DFT results

BiTiRuO6 (space group P312) was studied in DFT (r2SCAN), where its Curie-Weiss temperature θ_CW equals -193 K.